First-principles data

Ba₂LaNbO₆ (C2/m), Nb 3d level, reference: niobium, in space group 229 / r2SCAN / binding energy relative to the valence band maximum 204.61 eV / ΔBE 2.31 eV / ΔBE (initial-state contribution) 0.46 eV / screening contribution to the core-level shift 1.85 eV
MgZrPd₂Sb₂ (I4̄2d) / r2SCAN (remark: without LO-TO splitting) / highest-frequency Γ mode without LO–TO splitting 222 1/cm